Simulation summary

According to HSE06 hybrid DFT, O<sub>6</sub>Sn<sub>2</sub>TiZr (Fm-3m) (same cell size and shape as Pb<sub>2</sub>ZrTiO<sub>6</sub>) has a theoretical lowest direct band-gap energy E<sub>dir</sub> of 2.705 eV.